CsTlCoCl6 in C2 was studied in r²SCAN+U+rVV10, where its cell volume per atom equals 31.8 Å³/atom. Within r²SCAN, Ru<sub>4</sub>PtGa<sub>5</sub> in P4/mmm, no. 123 is found to have a cell volume per atom of 13.7 Å³/atom. RbPtSi in Cmce, no. 64 was studied in r²SCAN, where its cell volume per atom equals 29.1 Å³/atom. Within r²SCAN, double perovskite Ba<sub>2</sub>ZnMoO<sub>6</sub> is found to have a cell volume per atom of 13.3 Å³/atom. SrCa<sub>2</sub>Pd<sub>3</sub>Pt<sub>6</sub> in R-3m, no. 166 was studied in r²SCAN, where its cell volume per atom equals 18.6 Å³/atom. BaPdZn in P6<sub>3</sub>/mmc, no. 194 was studied in r²SCAN, where its cell volume per atom equals 26.6 Å³/atom. Within r²SCAN+U, CaCo<sub>3</sub>Rh<sub>4</sub>O<sub>12</sub> in Im-3, no. 204 is found to have a cell volume per atom of 10.2 Å³/atom. Within r²SCAN, Nb5Ru6Ge in Immm is found to have a cell volume per atom of 15.4 Å³/atom.